HISS gives Ti3CO8 in P1 a theoretical smallest valence-to-conduction band gap at the same k-point of 6.021 eV and a hole effective mass m_h* harmonically averaged over directions of 3.199 m_e.

SCAN gives SnGe3O8 in R-3 (remark: doubtful: the cell and its end members may not have kept one structure) an enthalpy of mixing ΔH_mix from the Pa-3 end members SnO2 and GeO2 of -11.10 meV atom⁻¹.

PBEsol predicts that Hf3Nb5Ru4 in I4/mmm has a mean density of states in a window of roughly ±0.4 eV centred on E_F of 0.821 states/eV per atom.

HSE06+D3(BJ) predicts that BiP3O4F4 in P1 has an enthalpy of formation of -1.93 eV atom⁻¹.